Calculated properties

Compound & Symmetry & System & Method & Remark & Result \\
\hline
MnFe2Ni3 & P4/mmm & (101) surface, 4.8 Å film & GGA-PBEsol & - & density of states within about 0.2 eV of the Fermi level 1.046 states/eV per atom; spin polarisation near the Fermi level -43.29 %; largest spin moment on one atom 3.389 μB \\
ScNi$_{2}$Zn & P4/mmm, No. 123 & (110) slab, 11.0 Å thick layer & DFT-LDA & - & density of states within about 0.2 eV of the Fermi level 0.488 states/eV per atom \\
In$_{2}$Au$_{2}$Sn & P$\bar{3}$m1, No. 164 & - & r²SCAN+SOC & - & density of states within about 0.2 eV of the Fermi level 0.367 states/eV per atom \\
RuIr$_{3}$Co & - & film, in (001) orientation,, around 10 Å in thickness, indices relative to the ordered structure's axes, outermost Ir exchanged for Ni & DFT-LDA & - & density of states within about 0.2 eV of the Fermi level 1.503 states/eV per atom; spin polarisation near the Fermi level -1.58 %; largest spin moment on one atom 1.130 μB \\
Co$_{4}$PdAl$_{5}$ & P4/mmm, No. 123 & (101) slab, 5.5 Å thick layer & BEEF-vdW & - & density of states within about 0.2 eV of the Fermi level 0.627 states/eV per atom; spin polarisation near the Fermi level -25.27 %; largest spin moment on one atom 1.544 μB \\
Co$_{5}$NiCu & R3m, No. 160 & (11$\bar{2}$0) slab, 6.1 Å thick layer & r²SCAN & - & density of states within about 0.2 eV of the Fermi level 0.797 states/eV per atom; spin polarisation near the Fermi level -63.08 %; largest spin moment on one atom 2.125 μB \\
TmS & Fm$\bar{3}$m, No. 225 & - & SOGGA & doubtful: the average over energy may be far from the value at the Fermi level itself, and can even change the other way & density of states within about 0.2 eV of the Fermi level 4.325 states/eV per atom \\
RuCo$_{2}$Ni$_{3}$Al$_{6}$ & P2/m, No. 10 & (100) slab, 18.1 Å thick layer & MS-PBEl & - & density of states within about 0.2 eV of the Fermi level 0.380 states/eV per atom; spin polarisation near the Fermi level 14.93 %; largest spin moment on one atom 0.978 μB \\